Computed values

Calculations on V2Pd9Al (space group P4/mmm) with r2SCAN yield a shortest V–Pd bond length of 2.70 Å, a shortest Pd–Al bond length of 2.73 Å and a Pd–Pd nearest-neighbor distance of 2.73 Å.
With r2SCAN, we obtain for LaPt4Ag (space group F-43m) a Pt–Pt nearest-neighbor distance of 2.68 Å, a shortest Pt–Ag bond length of 3.16 Å and a shortest La–Pt bond length of 3.17 Å.
With r2SCAN, we obtain for K3Mg2SbO6 (space group C2/m) a shortest Sb–O bond length of 2.02 Å, a shortest Mg–O bond length of 2.15 Å and a shortest K–O bond length of 2.64 Å.
Calculations on lithium orthotantalate (space group C2/m) with r2SCAN yield a shortest Ta–O bond length of 1.94 Å and a shortest Li–O bond length of 1.98 Å.
Calculations on Tl5PS4F2 (space group Amm2) with r2SCAN+rVV10 yield a shortest P–S bond length of 2.05 Å and a shortest Tl–F bond length of 2.62 Å.
With r2SCAN, we obtain for VIrP (space group Pnma) a shortest Ir–P bond length of 2.28 Å and a shortest V–P bond length of 2.47 Å.
With r2SCAN, we obtain for Ti4CoNiP2 (space group Pm) a shortest Ni–P bond length of 2.23 Å, a shortest Co–P bond length of 2.26 Å, a shortest Ti–Co bond length of 2.45 Å and a shortest Ti–P bond length of 2.53 Å.
Calculations on LaAg3Al2 (space group Cmmm) with r2SCAN yield a shortest Ag–Al bond length of 2.73 Å and a shortest La–Ag bond length of 3.16 Å.
Calculations on Ta2V3Rh (space group P63/mmc) with r2SCAN yield a V–V nearest-neighbor distance of 2.41 Å, a shortest V–Rh bond length of 2.56 Å and a shortest Ta–Rh bond length of 2.92 Å.
With r2SCAN+rVV10, we obtain for ZnIn2Se4 (space group P-42m) a shortest Zn–Se bond length of 2.47 Å and a shortest In–Se bond length of 2.60 Å.
With r2SCAN+U, we obtain for Tl3UI7 (space group P1) a shortest U–I bond length of 3.03 Å and a shortest Tl–I bond length of 3.33 Å.
Calculations on La2Pt3CuP4 (space group P-4m2) with r2SCAN yield a shortest Pt–P bond length of 2.41 Å, a shortest Cu–P bond length of 2.49 Å and a shortest La–P bond length of 3.21 Å.